With HSE06 on r²SCAN geometries, we obtain for an O atom (bonded to 1 Ga and 2 Zn; 3.70 Å from the defect) at an O vacancy holding one H (charge -1; as H on metal; the missing O was bonded to 1 In and 2 Ga; nearest metals Ga at 1.6 Å, In at 1.6 Å, Ga at 2.2 Å, In at 3.1 Å and Ga at 3.6 Å) in amorphous phase of InGaZnO4 (3 K/ps quench) (remark: such values missed their lab check; a learned potential made the glass; metals trap two of the electrons, and in HSE06 such forms are almost never as stable as charge +1) a C_Q(¹⁷O) of 5.15 MHz.
With HSE06 hybrid DFT, we obtain for a Si atom (bonded to 2 O at 1.65 to 1.66 Å and 1 C at 1.89 Å; 1.5 Å from the defect's centre; 1.1 Å into the amorphous SiO2 from the interface at the C face (000-1) of 4H-SiC) at an O vacancy (charge 0; 1.7 Å into the amorphous SiO2 from the interface at the C face (000-1) of 4H-SiC) in a stack of SiO2 on the {0001} faces of 4H-SiC (remark: one small model of the interface) a ground-state Si partial charge from intrinsic atomic orbitals of 1.18 e.
With HSE06 (relaxed in HSE06), we obtain for N on O's site in amorphous In-Ga-Zn oxide (In:Ga:Zn = 5:1:3) (at an O site originally bonded to Zn at 2.06 Å, In at 2.09 Å, In at 2.12 Å, In at 2.46 Å) (remark: a learned potential made the glass; not checked against measurements, and a related check on crystals missed; one site in one model) a V_O filling energy per ½N2 (charge 0 vacant, -1 occupied, ε_F at the CBM, negative if energy is released) of 1.09 eV.
With HSE06 at r²SCAN's lattice, we obtain for C on O's site next to C on Si's site in alpha-quartz SiO2 (P3221) (charge +2, C1 symmetry) an interatomic distance d_C–O averaged over 2 O atoms adjacent to one member of the defect's C pair of 1.250 Å and a d_min(C–O) at the defect of 1.242 Å.
Calculations on an m-ZrO2 (010) slab in vacuum (P21/c, 2 cation layers) (zero adsorbate coverage) with one-shot HSE06 on r²SCAN+rVV10 orbitals and geometries (remark: not checked against measurements; it may have no barrier to the lower form; only metastable; the k-mesh can miss a band edge) yield an ionization energy (IE) on the side with the higher vacuum energy of 8.16 eV, a depth of the valence band maximum below the lower of the two surface vacuum levels of 8.12 eV, an electron affinity (E_vac − E_C), higher-E_vac face of 3.39 eV, an EA (lower-vacuum-level face) of 3.35 eV and a computed energy band gap (counting any surface states) of 4.77 eV.
Calculations on SnO2 (P42/mnm) with Sb on 6.25% of the Sn sites (1.7×10²¹ cm⁻³) (periodic array of neutral dopants, at the undoped r2SCAN lattice, no spin-orbit coupling) with TASK on r²SCAN geometries (remark: the same calculation in HSE06 missed its lab check) yield a conductivity effective mass along c (pristine host, rigid-band model, same electron density) of 0.406 m0 and an in-plane (⊥ c) electron optical mass for the rigid-band host at equal carrier concentration of 0.490 m0.
With r2SCAN meta-GGA, we obtain for a Mn interstitial (Mn_i) in zinc-blende SiC (remark: a lower state may be missing) an unpaired-electron count n_unp at a net charge of +2 of 5, an unpaired-electron count n_unp at a net charge of +1 of 0.0 and a local magnetic moment on the Mn atom in charge state +2, within its PAW sphere of 3.23 μ_B.
With r²SCAN-D4//ωB97X-D3(BJ), we obtain for the gas-phase dissociation AlMe2(NSi2H6) → AlMe(NSi2H6) + CH3 (remark: not checked against measurements) a BDE(0 K) of 3.27 eV.
With r²SCAN+rVV10, we obtain for HfCl4 adsorbed on a full inhibitor layer of ethanol (bound by EtOH + OH* → C2H5O* + H2O; 4.1 per nm²) on amorphous TiO2 surface with an OH density of 4.1 nm⁻² (slab cell with a surface area of 1.46 nm²) (remark: one patch of a glass that a learned potential made) a d(Cl_ads–Ti_surf), shortest of 2.73 Å, a d(Hf_ads–O_surf), shortest of 2.19 Å, a shortest hafnium–oxygen distance, from the molecule to an inhibitor of 2.11 Å, a Hf height of the precursor above the pristine layer's top heavy atom of -0.6 Å and a net Bader charge of the adsorbed molecule of -0.13 e.
With r²SCAN+rVV10 on rev-vdW-DF2 geometries, we obtain for an ordered monolayer of the sulfonic acid C12H26O3S (R-SO3H → RSO3* + ½ H2, R = dodecyl) on pristine TiN(100) (coverage 3.74 molecules nm⁻², 1 per surface cell) (remark: not checked against measurements) a monolayer formation energy per molecule from the uncoated substrate and the vapor (negative values favorable) of -3.87 eV and a work function of the bare surface of 2.80 eV.
Calculations on V_CuV_Al in Cu3Al (#59) (a < b setting) with r2SCAN meta-GGA (remark: not checked against measurements; its lowest form is 2 × Cu vacancy plus Cu on Al's site; a lower path may exist) yield an activation volume of migration along the c axis of 2.9 Å³, a ν* (Vineyard), ∥ c of 9.7 THz and a modulus of the saddle-point imaginary phonon frequency for c-axis migration of 3.6 THz.
Calculations on a van der Waals heterostructure of monolayer SnSe2 on polar monolayer Ga2Se3 (α-In2Se3 structure) (1×1/1×1 stack, matching strain applied to the polar layer, its polarization P switched away → toward SnSe2) with rev-vdW-DF2 with spin-orbit coupling (remark: not checked against measurements; rough, as the gap is nearly or fully closed) yield a shift of the SnSe2 conduction band minimum relative to that of the polar layer of -1.120 eV and a change in the mean on-site electrostatic potential of SnSe2 referenced to that of the polar layer of 0.795 V.